DFT results

| compound | theory | remark | result |
|---|---|---|---|
| the gas-phase reaction [AlMe2Br]2 → 2 AlMe2Br | PBE0-D3(BJ) | - | ΔH_298K of dissociation 126.8 kJ/mol; ΔS_rxn at 298 K and 1 bar 190 J/(mol K) |
| the gas-phase reaction Mo2O2F8 → 2 MoOF4 | ωB97M(2)//PBE0-D3(BJ) | not checked against measurements | dissociation enthalpy (T = 298 K) 65.7 kJ/mol |
| the gas-phase reaction [In(NMe2)]2 → 2 In(NMe2) | ωB97M-V//PBE0-D3(BJ) | not checked against measurements | ΔH_298K of dissociation 115.6 kJ/mol; reaction Gibbs energy, Δ_rG, at T = 298 K and p = 1 bar 65 kJ/mol; reaction Gibbs energy, Δ_rG, at T = 500 K and p = 1 bar 29 kJ/mol; reaction Gibbs energy, Δ_rG, at T = 700 K and p = 1 bar -7 kJ/mol |
| the gas-phase reaction [Ba(OMe)2]2 → 2 Ba(OMe)2 | CCSD(T)//PBE0-D3(BJ) | not checked against measurements | ΔH_298K of dissociation 208.3 kJ/mol |